(10-10)-oriented ruthenium with 13.1 × 10¹⁴ oxygen atoms/cm² added to its bare surface, recoil ejection of RuO from the surface, outward-normal kick to the whole RuO group incl. shared ligands, 8 Ru-Ru, 2 Ru-O and 2 O-Ru bonds to the surface, Ru 1.59 Å below the highest atom, 0.92 nm² cell, 0 K, single trajectory at 10.74 eV recoil by r2SCAN molecular dynamics → maximum magnitude of the restoring force acting on the outgoing RuO 4.85 eV/Å, upward displacement of the RuO at maximum restoring force 0.480 Å, polar ejection angle θ of RuO at the moment of escape 43 degrees, in-plane centre-of-mass kinetic energy of the RuO group as it comes free 0.16 eV, rotation-vibration kinetic energy of the RuO fragment as it breaks free of the surface 0.09 eV, kinetic energy Ek of the slab as the RuO comes free of the surface 1.62 eV